Relaxed structures from a DFT study of the aqueous cleavage of the Si-O bond of Si(OH)F2-OH by HF with H3PO4; 3 further explicit waters, its parts already together

They can include metastable forms and fragments. Learned potentials proposed many of the starting structures.

The reactants' complex (3 F, 12 H, 9 O, 1 P and 1 Si atoms, singlet), relaxed in B3LYP-D4 in a continuum of water:
26
pbc="F F F"
O -1.105 0.713 2.405
Si -2.372 0.183 1.581
F -3.617 1.083 2.027
F -2.79 -1.3 2.019
O -2.23 0.134 -0.023
F -0.891 1.784 -1.317
O 2.41 0.18 -0.81
P 1.939 0.947 0.474
O 1.102 2.187 0.05
O 3.258 1.509 1.127
O 1.262 0.065 1.474
O -0.934 -1.881 -1.181
O 0.567 -2.45 0.743
O 0.435 -0.12 -2.51
H -0.182 0.482 2.091
H -1.722 0.858 -0.541
H 0.856 -1.561 1.076
H 1.704 0.031 -1.518
H 0.241 2.031 -0.523
H 3.789 2.106 0.571
H -0.372 -1.312 -1.807
H -1.569 -1.222 -0.772
H -0.303 -2.172 -0.384
H 0.072 -2.858 1.471
H -0.112 0.671 -2.251
H 0.565 -0.09 -3.471

The products' complex (3 F, 12 H, 9 O, 1 P and 1 Si atoms, singlet), relaxed in B3LYP-D4 in a continuum of water:
26
pbc="F F F"
O -0.176 0.085 -2.492
Si -1.76 0.125 -2.555
F -2.445 0.65 -1.221
F -2.216 1.096 -3.725
O -1.078 -2.172 0.142
F -2.432 -1.28 -2.868
O 0.085 1.33 1.015
P 1.4 0.595 0.562
O 1.107 -0.541 -0.379
O 2.191 0.15 1.831
O 2.305 1.698 -0.061
O -1.564 -0.39 2.086
O 1.645 2.299 -2.481
O 0.676 -0.879 3.631
H 0.342 -0.212 -1.659
H -0.873 -3.079 0.414
H 1.005 1.596 -2.715
H -0.625 0.729 1.416
H 1.624 -0.296 2.565
H 0.806 -1.834 3.745
H -2.491 -0.187 2.283
H -0.208 -1.742 -0.019
H 2.083 1.951 -1.03
H -1.556 -1.119 1.409
H -0.216 -0.782 3.222
H 2.372 2.208 -3.118

An intermediate (3 F, 12 H, 9 O, 1 P and 1 Si atoms, singlet), relaxed in B3LYP-D4 in a continuum of water:
26
pbc="F F F"
O 2.342 -1.015 0.181
Si 1.585 -1.772 -1.111
F 1.522 -3.404 -1.144
F 3.033 -1.804 -1.994
O 0.808 -0.911 -2.326
F 0.135 -1.748 -0.22
O 1.269 0.367 2.045
P 0.44 1.639 1.681
O -1.036 1.366 2.124
O 0.919 2.803 2.636
O 0.607 2.093 0.273
O -2.009 -0.814 1.112
O -2.981 0.545 -1.053
O -0.619 1.181 -1.773
H 3.281 -0.81 0.05
H -0.107 0.339 -2.017
H 0.86 2.621 3.591
H 1.692 -0.167 1.281
H 1.364 -0.717 -3.097
H -0.158 1.564 -0.942
H -1.246 -1.271 0.697
H -1.441 0.501 1.776
H -2.811 -0.028 -0.267
H -2.43 -1.455 1.707
H -1.583 0.916 -1.514
H -3.437 -0.02 -1.696

An intermediate (3 F, 12 H, 9 O, 1 P and 1 Si atoms, singlet), relaxed in B3LYP-D4 in a continuum of water:
26
pbc="F F F"
O -1.833 -1.131 -0.769
Si -1.161 -2.607 -1.22
F -1.353 -3.208 0.352
F -2.141 -3.795 -1.783
O 0.491 -2.878 -1.093
F -0.992 -2.015 -2.802
O 1.443 0.872 -0.215
P 0.122 1.658 -0.302
O -0.838 1.093 -1.371
O 0.432 3.095 -0.752
O -0.572 1.718 1.089
O 2.363 4.366 0.274
O 1.547 -1.358 0.879
O -1.922 -0.346 1.879
H -1.998 -1.02 0.195
H 2.371 4.293 1.243
H 0.987 -2.654 -1.896
H 1.483 -0.076 0.268
H -1.266 0.157 -1.175
H 1.232 3.592 -0.313
H -1.45 -0.919 2.506
H 3.218 4.002 -0.012
H 1.23 -2.009 0.198
H 2.46 -1.61 1.088
H -2.763 -0.122 2.31
H -1.087 0.903 1.422

An intermediate (3 F, 12 H, 9 O, 1 P and 1 Si atoms, singlet), relaxed in B3LYP-D4 in a continuum of water:
26
pbc="F F F"
O 2.258 -0.363 0.851
Si 2.701 1.112 0.242
F 4.18 1.13 1.024
F 3.422 1.182 -1.214
O 1.116 1.219 -0.657
F 2.248 2.484 0.992
O -1.718 -1.798 -3.341
P -1.065 -1.118 -2.074
O -2.103 -0.011 -1.653
O -1.107 -2.284 -1.052
O 0.297 -0.556 -2.322
O -0.053 -1.798 1.162
O -1.279 1.506 0.347
O -1.708 -0.03 2.529
H -0.66 -2.08 -0.115
H 0.263 1.409 -0.159
H -0.651 -1.218 1.687
H -1.735 -1.244 -4.141
H 0.873 0.507 -1.342
H -1.39 0.278 3.392
H 0.766 -1.265 1.02
H -1.817 0.599 -0.902
H -1.66 2.394 0.428
H 2.92 -0.783 1.422
H -2.628 -0.303 2.678
H -1.469 1.031 1.198

The reactants' complex (3 F, 12 H, 9 O, 1 P and 1 Si atoms, singlet), relaxed in B3LYP-D4 in a continuum of water:
26
pbc="F F F"
O 1.919 -1.359 -0.722
Si 0.806 -2.207 -1.501
F 1.545 -3.402 -2.257
F -0.23 -2.908 -0.511
O -0.132 -1.362 -2.522
F -2.689 -0.771 0.519
O 1.499 0.94 2.507
P 0.371 0.929 1.428
O -0.526 -0.294 1.851
O -0.415 2.258 1.696
O 0.858 0.841 0.019
O 3.067 -1.087 2.013
O -2.201 0.32 -1.523
O -1.7 2.859 -0.527
H 1.588 -0.441 -0.429
H -1.424 -0.137 -1.912
H -0.934 2.569 0.889
H 2.145 0.16 2.391
H 0.264 -0.903 -3.281
H -2.561 3.295 -0.414
H 2.926 -1.836 2.614
H -1.355 -0.47 1.318
H -1.922 1.235 -1.275
H 2.77 -1.403 1.137
H -1.182 3.46 -1.088
H -2.489 -0.288 -0.421
